{"compound": "(10-11) Ag7In6 surface", "space_group": "R-3m, no. 166", "system": "14.4 Å thick layer", "method": "PBEsol", "surface energy σ [J/m²]": 0.68}
{"compound": "(11-20) LaPbSbO6 surface", "space_group": "P312, no. 149", "system": "8.2 Å thick layer", "method": "SevenNet-l3i5 (machine-learned potential)", "surface energy σ [J/m²]": 0.95}
{"compound": "(11-20) Nb4NiInC2 surface", "space_group": "P-6m2, no. 187", "system": "4.7 Å thick layer", "method": "HISS", "work function φ [eV]": 3.94}
{"compound": "Sc2Ni", "space_group": "Fd-3m, no. 227", "method": "TM", "calculated highest occupied to lowest unoccupied eigenvalue gap [eV]": 0.000}
{"compound": "LaYAgAl", "space_group": "P4mm, no. 99", "method": "SevenNet-0 (machine-learned potential)", "ΔHf [eV per atom]": -0.36}
{"compound": "Mn3Sn2", "space_group": "R-3m", "method": "r2SCAN", "remark": "not the ground state; doubtful", "frequency of the lowest Γ-point optical mode (negative values denote imaginary frequencies) [cm^-1]": 78.22}
{"compound": "Ti5NbAl2C4", "space_group": "P3m1, no. 156", "system": "neutral aluminum on the titanium site (Al_Ti) (site 3 of 5), 48-site supercell", "method": "PBEsol", "DOS within ~0.4 eV of EF [states/eV per atom]": 0.314}
{"compound": "Hf3Rh2PdAl3", "space_group": "P-62m", "method": "PET-OMat-S (machine-learned potential)", "modulus of rigidity (Hill average) [GPa]": 53.15, "E_Hill [GPa]": 141.6, "elastic stiffness constant C11 [GPa]": 203.2, "elastic stiffness constant C12 [GPa]": 96.41, "elastic stiffness constant C13 [GPa]": 126.2, "elastic stiffness constant C33 [GPa]": 165.2}
{"compound": "MgPtIn", "space_group": "I4mm, no. 107", "method": "MACE-MPA-0 (machine-learned potential)", "bulk modulus B0 [GPa]": 88}
{"compound": "Hf2B3C", "space_group": "Imm2, no. 44", "method": "r2SCAN", "DOS within ~0.4 eV of EF [states/eV per atom]": 0.264}
{"compound": "TiMnCoSn", "space_group": "F-43m, no. 216", "system": "substitutional iron impurity at the manganese site (Fe_Mn), substituted fraction x = 1/8", "method": "MACE-MPA-0 (machine-learned potential)", "energy of substitution [eV]": -0.12}
{"compound": "Hf2Au3", "system": "(110)-oriented film, thickness: approx. 7 Å", "method": "HSE06", "calculated VBM–CBM gap [eV]": 0.00}
{"compound": "Ba5Pd2Bi", "space_group": "Fmmm, no. 69", "method": "r2SCAN", "lattice parameter a [Å]": 12.50, "lattice parameter b [Å]": 12.50, "unit-cell edge length c [Å]": 15.61}
{"compound": "LaPdAuGe2", "space_group": "P4/nmm", "system": "(100) surface, 8.8 Å film", "method": "BLYP", "work function φ [eV]": 3.71}
{"compound": "(001) Ni2Al5 surface", "space_group": "C2/c, no. 15", "system": "6.6 Å thick layer", "method": "PBEsol", "calculated VBM–CBM gap [eV]": 0.00}
{"compound": "(101) Mn2FeAl3 surface", "space_group": "P4/mmm, no. 123", "system": "8.1 Å thick layer", "method": "PBEsol", "DOS within ~0.2 eV of EF [states/eV per atom]": 0.828, "near-EF spin polarization [%]": -54.39, "maximum spin magnetic moment on a single atom [μ_B]": 3.507}
{"compound": "BaReF6", "space_group": "R-3m", "system": "(11-20) surface, 7.5 Å film", "method": "PBEsol", "surface energy σ [J/m²]": 0.19}
{"compound": "La2Ag4ZnAl3", "space_group": "C222, no. 21", "method": "PBEsol", "DOS within ~0.4 eV of EF [states/eV per atom]": 0.681}
{"compound": "MoReS3Te", "space_group": "Pm, no. 6", "system": "substitutional antimony impurity at the molybdenum site (Sb_Mo) (3-fold site), substituted fraction x = 1/4", "method": "SOGGA", "DOS within ~0.4 eV of EF [states/eV per atom]": 0.357}
{"compound": "Mg3Sc3Pd2Au", "system": "(10-10)-oriented film, with a thickness of about 12 Å, orientation given in the ordered crystal's own axes", "method": "HSE06", "DOS within ~0.2 eV of EF [states/eV per atom]": 0.638}
{"compound": "Hf2Fe12P7", "space_group": "P-6, no. 174", "system": "substitutional zirconium impurity at the hafnium site (Zr_Hf) (18-fold site), substituted fraction x = 1/4", "method": "PBEsol+DMFT", "largest lasting magnetic moment of any d shell in the paramagnetic regime [μ_B]": 0.447, "largest unscreened (instantaneous) d-shell local moment [μ_B]": 1.808}
{"compound": "(11-20) Ba2AuO2Br surface", "space_group": "R-3m, no. 166", "system": "6.4 Å thick layer", "method": "HSE06", "average nearest-neighbor distance [Å]": 2.359, "geometric slab thickness excluding atomic radii [Å]": 4.616, "shortest interatomic distance [Å]": 1.994}
{"compound": "YSc4Ir5", "space_group": "P4/mmm, no. 123", "system": "substitutional hafnium impurity at the scandium site (Hf_Sc) (8-fold site), substituted fraction x = 1/16", "method": "r2SCAN", "energy of substitution [eV]": 0.05}
{"compound": "Mg5ZnGa4", "space_group": "P4/mmm, no. 123", "method": "PBEsol", "ΔHf [eV per atom]": -0.11}